Calculated properties

| formula | symmetry | case | theory | remark | calculated band gap [eV] |
|---|---|---|---|---|---|
| Sr2Pd | I4/mcm | (100) surface, 7.4 Å film | HISS | - | 0.0 |
| Mg2SnSiP4 | #82 | (100) facet, 11.6 Å film | N12-SX | - | 1.7 |
| Ba2Pt2Al | #166 | (11-20) facet, 6.5 Å film | r2SCAN+SOC | - | 0.0 |
| Nb2W2Mo | #42 | - | r2SCAN meta-GGA | - | 0.0 |
| CdSiSb2 | I-42d | (110) surface, 6.7 Å film | HISS | - | 0.7 |
| Lu6TeO12 | #148 | - | HSE06+D3 | - | 4.7 |
| Fr2SnI4 | - | (100) film, about 12 Å thick (on the ordered crystal's own axes) | SCAN+rVV10 | - | 1.3 |
| SnGeSiO6 | P312 | (11-20) surface, 7.2 Å film | DFT (PBEsol) | doubtful: this method may have relaxed the cell to another structure than the given one | 1.6 |
| Zr2MoB6 | P6/mmm | (10-10) surface, 13.9 Å film | HSE06 hybrid DFT | - | 0.0 |
| CdHg5S2Se4 | #1 | - | HSE06 hybrid DFT | - | 0.3 |
| Li2AuSn2 | I41/amd | (001) surface, 4.9 Å film | r2SCAN meta-GGA | - | 0.0 |
| lanthanum orthotantalate | #88 | - | HSEsol | - | 6.3 |